Crystal  System  Functional  Remark  Result
second intermediate in the aqueous cleavage of the Si-H bond of Si(GeH3)2F-H (a cluster model of SiGe) by HF2⁻  3 further explicit waters, etchant at 1 mol/L, associative path; at this point: adduct  B3LYP-D4/C-PCM  -  Si-H distance (bond to the leaving group) 1.519 Å
single W adatom on diamond(111), with one H on each top C atom  -  transition-state theory on rev-vdW-DF2  the same calculation in r2SCAN+rVV10 missed its lab check on barriers; a lower site between the capping atoms may have been missed; the prefactor is assumed, and may be tenfold off; only a scale, as the barrier is under 3 kT  rate per path of hopping in the easiest direction (25 °C) 5.1e+12 s⁻¹; rate per path of hopping in the easiest direction (100 °C) 6.7e+12 s⁻¹; rate per path of hopping in the easiest direction (250 °C) 9.8e+12 s⁻¹; rate per path of hopping in the easiest direction (400 °C) 1.3e+13 s⁻¹
SiMe4 adsorbed on α-cristobalite SiO2(101) with 4.9 Si-CH3 per nm²  not dissociated, surface concentration 0.61E14 cm-2  HSE06-D3//r2SCAN+rVV10  not checked against measurements  adsorption energy (negative if bound) -0.37 eV
gas-phase ligand exchange Pt(CH3)3Cp + AlH3 → PtH(CH3)3 + AlH2Cp  -  ωB97X-D3(BJ)  a species has a lower, rearranged form  Pt-H distance (new bond in the first product) 1.64 Å; Pt-H Mayer bond order (new bond in the first product) 0.82; Hirshfeld charge on the Pt in the first product 0.46 e